Simulation summary

* InGaZnO$_{4}$ (amorphous, quench rate = 270 K/ps), O atom (bonded to 2 In and 1 Zn; 3.45 Å from the defect) at an O vacancy holding one H (charge -1; as H on metal; the missing O was bonded to 1 In and 3 Zn; nearest metals In at 1.6 Å, In at 1.8 Å, Zn at 2.0 Å, Zn at 3.6 Å and In at 3.9 Å): LAK on r2SCAN geometries (remark: such values missed their lab check; a learned potential made the glass; metals trap two of the electrons, and in HSE06 such forms are almost never as stable as charge +1; includes a lasting rearrangement of the glass) ¹⁷O quadrupolar coupling constant C_Q 3.28 MHz